- Mo2TaNbC4 in Pmm2: MACE-MPA-0 (machine-learned potential) formation energy per atom -0.25 eV per atom
- BiSb3SeTe5 in Cm: GW (G0W0 from HSE06) calculated band-gap energy 0.37 eV